Simulation summary

crystal, case, method, mean in-plane Young's modulus of the sheet [N/m]
HfSeS, sheet, MACE-MPA-0 (machine-learned potential), 68.39